DFT results

Nb-site P in amorphous Ni60Nb40, mean of the per-site values by DFT-r2SCAN (remark: not checked against measurements; a learned potential made the glass; only 2 sites gave a value) -> E_sub (vs. bulk P and bulk Nb) -0.59 eV
indium replacing one titanium atom 0.6 Å below the C54 TiSi2(131) surface terminated by silicon and titanium, a < b < c setting, In relaxes off-site by rev-vdW-DF2 (remark: this method missed its lab check on pure metals) -> substitution energy E_sub with InH3 gas minus 3/2 H2 as the In reservoir and solid Ti as the Ti reservoir 0.17 eV, seg. energy (ref. like site at depth 4.6 Å, negative favors this site) -1.50 eV
single Nb_Ti substitution 2.2 Å below the (100) surface of TiN by r2SCAN+rVV10 on rescaled rev-vdW-DF2 geometries (remark: the same calculation in rev-vdW-DF2 missed its lab check on pure metals; run without spin, though it may be magnetic) -> ΔE_sub (Nb from Nb(s), Ti to Ti(s)) 1.63 eV
substitutional iridium impurity on a host site 3.9 Å below the stepped (10-15) face of ruthenium by r2SCAN+rVV10 on rescaled rev-vdW-DF2 geometries (remark: the same calculation in rev-vdW-DF2 missed its lab check on pure metals) -> ΔE_sub (Ir from Ir(s), Ru to Ru(s)) -0.22 eV
substitutional Rh at the Si site 3.4 Å below the Si/Ti-terminated TiSi(210) surface, axes b < c < a by rev-vdW-DF2 (remark: this method missed its lab check on pure metals) -> ΔE_sub (Rh from Rh(s), Si to Si(s)) 0.86 eV, seg. energy (ref. like site at depth 5.0 Å, negative favors this site) -0.09 eV
W-site Na in amorphous W50Si20N30, mean of the per-site values by RPBE on r2SCAN geometries (remark: not checked against measurements; a learned potential made the glass) -> E_sub (vs. bulk Na and bulk W) 1.50 eV
Rh substituting for one W atom at a depth of 4.4 Å in W(110) by RPBE on rescaled rev-vdW-DF2 geometries (remark: the same calculation in rev-vdW-DF2 missed its lab check on pure metals) -> ΔE_sub (Rh from Rh(s), W to W(s)) 0.82 eV
Sc substituting for one Zr atom at a depth of 1.1 Å in Si-terminated ZrSi2(021), c shortest, b longest axis (c < a < b) by BEEF-vdW on rescaled rev-vdW-DF2 geometries (remark: the same calculation in rev-vdW-DF2 missed its lab check on pure metals) -> ΔE_sub (Sc from Sc(s), Zr to Zr(s)) 0.17 eV, seg. energy (ref. like site at depth 4.6 Å, negative favors this site) -0.23 eV
Pd_Rh substitutional defect 0.8 Å beneath the Si-terminated MnP-type RhSi(011) surface, shortest axis b, longest axis c by rev-vdW-DF2 (remark: this method missed its lab check on pure metals) -> ΔE_sub (Pd from Pd(s), Rh to Rh(s)) 0.15 eV, seg. energy (ref. like site at depth 3.3 Å, negative favors this site) -0.22 eV
Zr substituting for one Cu atom at a depth of 1.2 Å in Cu(110) by RPBE on rescaled rev-vdW-DF2 geometries (remark: the same calculation in rev-vdW-DF2 missed its lab check on pure metals) -> ΔE_sub (Zr from Zr(s), Cu to Cu(s)) 0.17 eV, seg. energy (ref. like site at depth 3.7 Å, negative favors this site) -0.26 eV
W-site Li in amorphous Ta40W35Si25, mean of the per-site values by DFT-r2SCAN (remark: not checked against measurements; a learned potential made the glass; only 2 sites gave a value) -> E_sub (vs. bulk Li and bulk W) 0.48 eV
Ga_Si in CoSi2(110) (Co/Si-terminated, site depth 1.9 Å) by BEEF-vdW on rescaled rev-vdW-DF2 geometries (remark: the same calculation in rev-vdW-DF2 missed its lab check on pure metals) -> substitution energy E_sub with GaH3 gas minus 3/2 H2 as the Ga reservoir and solid Si as the Si reservoir -0.69 eV, seg. energy (ref. like site at depth 3.8 Å, negative favors this site) 0.04 eV